First-principles data

| Crystal | Space group | Case | Method | Remark | Result |
|---|---|---|---|---|---|
| CuH<sub>2</sub>Pd<sub>2</sub> | I4/mmm, #139 | (001) slab | r2SCAN | on (001), nearest to Pd | dissociative adsorption barrier of gas-phase H<sub>2</sub> (r2SCAN) 0.18 eV; activation barrier E<sub>a</sub> for H<sub>2</sub>(ads) dissociation calculated with the r2SCAN functional 0.27 eV; energy of the H<sub>2</sub> dissociation transition state with the r2SCAN functional 0.18 eV; final-state energy for H<sub>2</sub> dissociation onto adjacent sites (r2SCAN) -0.10 eV |
| Ag<sub>2</sub>CaMg<sub>3</sub> | P6/mmm, #191 | (10-10) slab | r2SCAN | on the CaMg side of (10−10), nearest to Ca | dissociative adsorption barrier of gas-phase H<sub>2</sub> (r2SCAN) 0.142 eV; energy of the H<sub>2</sub> dissociation transition state with the r2SCAN functional 0.14 eV |
| Ba4AuSi3 | Pmm2 | (001) surface | r2SCAN | on the first side of (001), with the saddle 0.04 eV below the gas | dissociative adsorption barrier of gas-phase H<sub>2</sub> (r2SCAN) 0 eV |
| YRh3 | P63/mmc | (10-10) surface | the study of a molecule's splitting in DFT (r2SCAN, on a path from the gas that only a learned potential relaxed) | on (10−10) | dissociative adsorption barrier of gas-phase H<sub>2</sub> (r2SCAN) 0 eV |